DFT results

At the r2SCAN level, the (10-10) surface of Cl3O6Sm3W (P6_3/m, #176) shows a surface energy γ of 0.52 J m-2.
According to r2SCAN, the (0001) surface of Er5Ge3C (P63/mcm) has a surface energy γ of 1.08 J m-2.
According to r2SCAN, the (20-1) surface of LiSSc4Se5 (C2/m, #12) has a surface energy γ of 0.52 J m-2.
At the r2SCAN+rVV10 level, the (001) surface of potassium chromium telluride K2Cr3Te6 (C2/m, #12) shows a surface energy γ of 0.36 J m-2.
At the r2SCAN level, the (20-23) surface of Ta3GeC2 (P63/mmc) shows a surface energy γ of 1.96 J m-2.
According to r2SCAN, the (10-11) surface of Sm2Cr2Fe15 intermetallic (R-3m, #166) has a surface energy γ of 1.72 J m-2.
According to r2SCAN+rVV10, the (010) surface of Cd4Te3S (Pmm2) has a surface energy γ of 0.39 J m-2.
At the r2SCAN level, the (01-12) surface of Mg2CoZn3 intermetallic (R-3m, #166) shows a surface energy γ of 1.29 J m-2.
As measured, Ag (Fm-3m) has a mean surface energy of 1.14 J/m². At the r2SCAN level, the (0001) surface of 4H-Ag shows a surface energy γ of 0.91 J m-2.
At the r2SCAN level, the (30-4) surface of calcium niobium oxide CaNbO4 (P2_1/c, #14) shows a surface energy γ of 0.94 J m-2.
At the r2SCAN level, the (10-10) surface of BSi3Zr5 (P6_3/mcm, #193) shows a surface energy γ of 1.79 J m-2.
At the r2SCAN level, the (011) surface of La2LiO6Sb (P2_1/c, #14) shows a surface energy γ of 0.96 J m-2.
According to r2SCAN+rVV10, the (11-20) surface of barium bismuth niobium oxide Ba2BiNbO6 (R-3, #148) has a surface energy γ of 0.66 J m-2.
At the r2SCAN+rVV10 level, the (101) surface of Dy2Se2Te (Pnma, #62) shows a surface energy γ of 0.66 J m-2.
At the r2SCAN level, the (130) surface of potassium copper scandium telluride KCuScTe3 (Cmcm, #63) shows a surface energy γ of 0.32 J m-2.
According to r2SCAN, the (100) surface of type-I clathrate Au3Ba4Si20 has a surface energy γ of 1.03 J m-2.